Simulation summary

According to rev-vdW-DF2, Ti(CH3NCH2)(N(CH3)2)3 adsorbed on Si-terminated C54-TiSi2(111) has a d(Ti_ads–Si_surf), shortest of 2.89 angstrom, a shortest Ti_ads–Ti_surf distance of 3.08 angstrom, a d(C_ads–Si_surf), shortest of 2.01 angstrom, a d(N_ads–Si_surf), shortest of 1.86 angstrom, a r_max(Ti–N), adsorbate-internal bonds of 2.31 angstrom and a r_max(C–N), adsorbate-internal bonds of 1.48 angstrom.